{"compound": "an isolated pair of neutral Rb atoms", "system": "lowest electronic state found, relative to the separate atoms", "method": "scalar-relativistic CCSD(T)", "remark": "not checked against measurements", "interaction energy (0.3 Å apart) [eV]": 8716.0, "interaction energy (0.35 Å apart) [eV]": 5884.3, "interaction energy (0.4 Å apart) [eV]": 4078.4, "interaction energy (0.45 Å apart) [eV]": 2951.1, "interaction energy (0.5 Å apart) [eV]": 2205.0, "interaction energy (0.6 Å apart) [eV]": 1185.9}
{"compound": "an isolated pair of neutral O and Ar atoms", "system": "lowest electronic state found, relative to the separate atoms", "method": "scalar-relativistic PBE0", "remark": "not checked against measurements", "interaction energy (1.4 Å apart) [eV]": 3.027, "interaction energy (1.5 Å apart) [eV]": 2.228, "interaction energy (1.6 Å apart) [eV]": 1.868, "interaction energy (1.8 Å apart) [eV]": 1.781, "interaction energy (2 Å apart) [eV]": 0.904, "interaction energy (2.2 Å apart) [eV]": 0.408}
{"compound": "free pair of neutral rubidium and cadmium atoms", "system": "lowest electronic state found, relative to the separated-atom limit", "method": "scalar-relativistic r2SCAN", "remark": "not checked against measurements", "interaction energy (0.3 Å apart) [eV]": 10575.8, "interaction energy (0.35 Å apart) [eV]": 7201.8, "interaction energy (0.4 Å apart) [eV]": 5093.2, "interaction energy (0.45 Å apart) [eV]": 3584.6, "interaction energy (0.5 Å apart) [eV]": 2596.8, "interaction energy (0.6 Å apart) [eV]": 1478.3}
{"compound": "free pair of neutral sodium and aluminum atoms", "system": "lowest electronic state found, relative to the separated-atom limit", "method": "scalar-relativistic PBE0", "remark": "not checked against measurements", "interaction energy (0.35 Å apart) [eV]": 962.1, "interaction energy (0.4 Å apart) [eV]": 689.4, "interaction energy (0.45 Å apart) [eV]": 513.5, "interaction energy (0.5 Å apart) [eV]": 397.2, "interaction energy (0.6 Å apart) [eV]": 260.8, "interaction energy (0.7 Å apart) [eV]": 157.5}
{"compound": "free pair of neutral fluorine and sulfur atoms", "system": "lowest electronic state found, relative to the separated-atom limit", "method": "scalar-relativistic MP2", "remark": "not checked against measurements", "interaction energy (0.35 Å apart) [eV]": 951.8, "interaction energy (0.4 Å apart) [eV]": 683.2, "interaction energy (0.45 Å apart) [eV]": 509.4, "interaction energy (0.5 Å apart) [eV]": 392.7, "interaction energy (0.6 Å apart) [eV]": 237.8, "interaction energy (0.7 Å apart) [eV]": 132.3}
{"compound": "free pair of neutral potassium and zirconium atoms", "system": "lowest electronic state found, relative to the separated-atom limit", "method": "scalar-relativistic Hartree-Fock", "remark": "not checked against measurements", "interaction energy (0.25 Å apart) [eV]": 8217.4, "interaction energy (0.3 Å apart) [eV]": 5413.7, "interaction energy (0.35 Å apart) [eV]": 3783.7, "interaction energy (0.4 Å apart) [eV]": 2643.6, "interaction energy (0.45 Å apart) [eV]": 1879.7, "interaction energy (0.5 Å apart) [eV]": 1381.0}
{"compound": "free pair of neutral manganese and rhodium atoms", "system": "lowest electronic state found, relative to the separated-atom limit", "method": "scalar-relativistic r2SCAN", "remark": "not checked against measurements", "interaction energy (0.6 Å apart) [eV]": 996.9, "interaction energy (0.7 Å apart) [eV]": 539.6, "interaction energy (0.8 Å apart) [eV]": 304.1, "interaction energy (0.9 Å apart) [eV]": 178.0, "interaction energy (1 Å apart) [eV]": 106.4, "interaction energy (1.1 Å apart) [eV]": 63.40}
{"compound": "an isolated pair of neutral Zr and I atoms", "system": "lowest electronic state found, relative to the separate atoms", "method": "scalar-relativistic ωB97M-V", "remark": "not checked against measurements", "interaction energy (1.4 Å apart) [eV]": 59.00, "interaction energy (1.5 Å apart) [eV]": 40.31, "interaction energy (1.6 Å apart) [eV]": 26.88, "interaction energy (1.8 Å apart) [eV]": 10.49, "interaction energy (2 Å apart) [eV]": 2.526, "interaction energy (2.2 Å apart) [eV]": -1.219}